Simulation summary

hybrid DFT (HSE06) run on tetragonal La₃MnN₅ (I4/mcm) finished: largest absolute integrated magnetization in any Mn atomic sphere = 0.98 Bohr magnetons
DFT (r2SCAN) run on rhombohedral MgZr(SO₄)₃ (R3c) finished: hydrostatic pressure coefficient of the energy gap = 1.6 meV/GPa, calculated hydrostatic deformation potential of the gap (dE_g/dlnV) = -0.06 eV, calculated slope of the minimum direct gap vs. ln(V/V_0) = 0.54 eV
HSE06 with spin–orbit coupling run on 51R-SiC, free holes finished: Seebeck coefficient at 600 K and a carrier concentration of 1e+18 cm⁻³ = 687 uV/K, Seebeck coefficient at 600 K and a carrier concentration of 1e+19 cm⁻³ = 488 uV/K, Seebeck coefficient at 600 K and a carrier concentration of 1e+20 cm⁻³ = 292 uV/K, Seebeck coefficient at 600 K and a carrier concentration of 1e+21 cm⁻³ = 118 uV/K
r²SCAN with HSE06 band edges run on tetragonal Ba₂ZnF₆ (I4/mmm), O replacing F (O(F)), Wyckoff 4c, x = 0, y = 0.5, z = 0, in the chemical potential limit that most favors the defect finished: formation energy for E_F in the middle of the band gap = 0.93 eV
r²SCAN+rVV10 run on CsLiOsCl6 (P312), 189Os Mössbauer spectrum finished: osmium nuclear quadrupole coupling e²Qq = -28.72 mm/s, V_zz(Os) = -40.3 ×10²¹ V/m², EFG asymmetry parameter η at the Os site = 0.00
DFT (r2SCAN) run on MoN on GaSb(110) finished: γ_int = 1.27 J/m²
r²SCAN with spin–orbit coupling run on Tl3CdMn2Cl9 (P-3m1) finished: Mn orbital moment for magnetization along the c axis = 0.005 Bohr magnetons, Mn orbital moment for magnetization along the a axis = 0.005 Bohr magnetons
DFT (r2SCAN) run on orthorhombic ScCoIr₂B₂ (Cmmm) finished: EFG asymmetry parameter η at the Co site = 0.30
r²SCAN with spin–orbit coupling run on tetragonal VMnGa₂ (P4/mmm) finished: magnetocrystalline anisotropy constant = -0.17 MJ/m³, magnetocrystalline anisotropy energy = -0.059 meV per magnetic atom
DD-RSH-CAM run on Ca7NbSi4O17F (Pc), O vacancy, site 2a at 0.64 0.27 0.18 (remark: further charges may be stable) finished: donor level (0/+1) below E_c = 2.36 eV
DFT (r2SCAN) run on monoclinic K₂BaHgF₆ (P2₁/c) finished: V_zz(Hg) = 6.83 ×10²¹ V/m², EFG asymmetry parameter η at the Hg site = 0.24, absolute value of eQV_zz/h at the mercury nucleus = 63.9 MHz, maximum mercury nuclear quadrupole resonance (NQR) frequency = 32.3 MHz
DFT (r2SCAN) run on tetragonal Ca₃AuIn₂ (P4/mmm) finished: V_zz(Au) = -2.81 ×10²¹ V/m², EFG asymmetry parameter η at the Au site = 0.00, absolute value of eQV_zz/h at the gold nucleus = 37.2 MHz, maximum gold nuclear quadrupole resonance (NQR) frequency = 18.6 MHz
revTPSS run on orthorhombic Sb₂S₃ finished: heat of formation = -0.30 eV atom⁻¹ [lab value: formation enthalpy -36 kcal/mol (298 K)]
DFT (r2SCAN) run on rhombohedral AuZnSn₂ (R3m) finished: V_zz(Au) = 9.39 ×10²¹ V/m², EFG asymmetry parameter η at the Au site = 0.01, absolute value of eQV_zz/h at the gold nucleus = 124 MHz, maximum gold nuclear quadrupole resonance (NQR) frequency = 62.1 MHz
r²SCAN with spin–orbit coupling run on hexagonal V₄GeSiN₂ (P6̄m2) finished: magnetocrystalline anisotropy constant = 0.011 MJ/m³, magnetocrystalline anisotropy energy = 0.0016 meV per magnetic atom
DFT (r2SCAN) run on orthorhombic Sr₃Zn (Pnma) finished: V_zz(Zn) = 2.46 ×10²¹ V/m², EFG asymmetry parameter η at the Zn site = 1, absolute value of eQV_zz/h at the zinc nucleus = 7.25 MHz, maximum zinc nuclear quadrupole resonance (NQR) frequency = 1.92 MHz
DFT (r2SCAN) run on rhombohedral PdCr₃S₆ (R3̄) (remark: elastically unstable) finished: elastic constant C44 = -2.8 GPa, elastic constant C14 = 3.4 GPa
r²SCAN+U run on cubic Ba₂FePdO₆ (Fm3̄m) finished: net magnetic moment μ = 0.10 μB per atom
DFT (r2SCAN) run on ScPtAu2 (I-4m2) finished: V_zz(Pt) = -1.23 ×10²¹ V/m², EFG asymmetry parameter η at the Pt site = 0.00
DFT (r2SCAN) run on rhombohedral ZrTa(PO₄)₃ (R3c), at T = 300 K finished: lattice thermal conductivity along the a axis within a single 100 nm grain = 1.6 W m-1 K-1, lattice thermal conductivity along the b axis within a single 100 nm grain = 1.6 W m-1 K-1, grain-interior phonon thermal conductivity parallel to c at 100 nm grain size = 1.3 W m-1 K-1
DFT (r2SCAN) run on HfPt8Cu2 (C2/m) finished: V_zz(Hf) = -4.40 ×10²¹ V/m², EFG asymmetry parameter η at the Hf site = 0.74, absolute value of eQV_zz/h at the hafnium nucleus = 359 MHz, maximum hafnium nuclear quadrupole resonance (NQR) frequency = 72.4 MHz
r²SCAN+U run on trigonal GaAlVF₆ (P312) finished: one-dimensional rms displacement of Ga atoms at 298 K = 0.180 Å, one-dimensional rms displacement of Al atoms at 298 K = 0.117 Å, one-dimensional rms displacement of V atoms at 298 K = 0.117 Å, one-dimensional rms displacement of F atoms at 298 K = 0.143 Å
DFT (r2SCAN) run on Ag3IrO4 (P4122) finished: V_zz(Ir) = 10.6 ×10²¹ V/m², EFG asymmetry parameter η at the Ir site = 0.82, absolute value of eQV_zz/h at the iridium nucleus = 209 MHz, maximum iridium nuclear quadrupole resonance (NQR) frequency = 116 MHz
r²SCAN+rVV10 run on tetragonal Rb₂USe₂Br₂ (I4/mmm) finished: average Bader charge of Rb = 0.85 e, average Bader charge of U = 2.04 e, average Bader charge of Se = -1.11 e, average Bader charge of Br = -0.76 e